compound & symmetry & system & theory & result & measured \\
\hline
orthorhombic SiS2 & - & - & PBE+D3 & formation energy per atom -0.73 eV per atom & formation enthalpy -250.6 kJ/mol (298 K) \\
thortveitite (Sc2Si2O7) & C2/m & - & AM05 & formation energy per atom -3.18 eV per atom & - \\
cubic GaAs & Fm-3m & in the InAs lattice & RPBE & bulk elastic modulus 22 GPa & unstrained GaAs (F-43m): bulk modulus 76.9 GPa \\
trigonal PtHgIn & P3m1 & P3m1-type order, 67% pairs of dissimilar atoms & DFT-LDA & density of electronic states g(E) within roughly 0.4 eV on either side of the Fermi level 0.399 states/eV per atom & - \\
monoclinic SnSSe & C2/m & +1% axial strain in the [010] direction & PBE+D3(BJ) & first-shell Se bond distance (max.) 2.710 Å; ⟨ε⊥⟩ -0.310 % & - \\
monoclinic Pb3C2Ge & Cm & - & r²SCAN+rVV10 & density of electronic states g(E) within roughly 0.4 eV on either side of the Fermi level 0.241 states/eV per atom & - \\
tetragonal Hf2TiSiO8 & I-4m2 & - & DFT (PBEsol) & elastic stiffness coefficient c33 441.9 GPa; elastic stiffness coefficient c44 58.72 GPa; polycrystalline Poisson's ratio ν (Hill average) 0.338; polycrystalline longitudinal sound velocity 6.884 km/s; transverse sound velocity vt of the polycrystalline aggregate 3.404 km/s; Debye temperature from elastic constants 505.3 K & - \\
orthorhombic SrH2 & Pnma & in the BaH2 lattice & DFT (PBEsol) & calculated minimum direct energy gap 3.566 eV & - \\
tetragonal FeNi3AgAl3 & P4mm & - & WC & density of electronic states g(E) within roughly 0.2 eV on either side of the Fermi level 0.627 states/eV per atom & - \\
hexagonal TaWCrC & P-6m2 & - & DFT-LDA & density ρ 14.17 g cm⁻³; average nearest-neighbor distance ⟨dNN⟩ 2.256 Å; length of lattice vector a 2.977 Å; lattice parameter c 26.19 Å & - \\
tetragonal NiCoSi4 & P4/mmm & - & WC & calculated bandgap energy 0.00 eV & - \\
cubic RuSi2 & Fm-3m & - & DFT-LDA & density of electronic states g(E) within roughly 0.2 eV on either side of the Fermi level 0.730 states/eV per atom; Fermi-surface average of vF 5.668 10⁵ m/s & - \\